Calculated properties

DFT (r2SCAN) run on ZrCa2O4 (Pmc21, no. 26) finished: magnetic moment = 0.0 μB per atom
DFT (r2SCAN) run on Ti2ScO (P4/nmm, no. 129) finished: magnetic moment = 0.0 μB per atom
DFT (r2SCAN) run on NiPtP4 (P21/c) finished: magnetic moment = 0.0 μB per atom
r²SCAN+U run on K3BaMn2Al2O8 (P-4) finished: magnetic moment = 0.0 μB per atom
DFT (r2SCAN) run on Al4Pt2Ru2Co (I4/mmm, no. 139) finished: magnetic moment = 0.0 μB per atom
r²SCAN+D4 run on V2O5 (I4/m, no. 87) finished: magnetic moment = 0.0 μB per atom
r²SCAN+rVV10 run on Cu2RbBr3 (Pnma, no. 62) finished: magnetic moment = 0.0 μB per atom
DFT (r2SCAN) run on Fe2Ni2N (P4/mmm) finished: magnetic moment = 1.4 μB per atom